Computed values

1. Zr3Ni [Cmcm]: EAM (force field) (remark: doubtful: it relaxed to a cell whose proportions differ from the given one's by over 8%) K0 112 GPa
2. NiCu4Ag2Zn [No. 123]: MACE-MPA-0 (machine-learned potential) K0 114 GPa
3. Ca2LaAu2 [No. 127]: PET-OMat-S (machine-learned potential) K0 43 GPa
4. MgCo2P2 [No. 69]: DFT (PBEsol) K0 167 GPa
5. Sr2CaO3 [P-3m1]: rigid-ion Morse (force field) K0 88 GPa
6. MoCrC2 [P63/mmc]: SevenNet-0 (machine-learned potential) K0 264 GPa
7. CrCo2 [No. 63]: DFT (PBEsol) K0 294 GPa
8. Fe6BSiGe [No. 174]: SevenNet-0 (machine-learned potential) K0 170 GPa
9. ordered Al0.75Ga0.25N [No. 121]: r2SCAN meta-GGA K0 208 GPa
10. Ni8InAu3Zn4 [No. 71]: PET-OMat-S (machine-learned potential) K0 149 GPa
11. Mn2FeAs [No. 216]: DFT (PBEsol) K0 236 GPa
12. EuHBr [P4/nmm]: DFT (PBEsol) K0 41 GPa
13. Ni3PtS4 [Fmmm]: PET-OMat-S (machine-learned potential) K0 107 GPa
14. Hf2Ti3MoSi4 [No. 6]: PET-OMat-S (machine-learned potential) K0 152 GPa
15. Al3InGe4O14 [No. 166]: MACE-MPA-0 (machine-learned potential) K0 195 GPa
16. AlInGa2P3Sb [No. 6]: PET-OMat-S (machine-learned potential) K0 62 GPa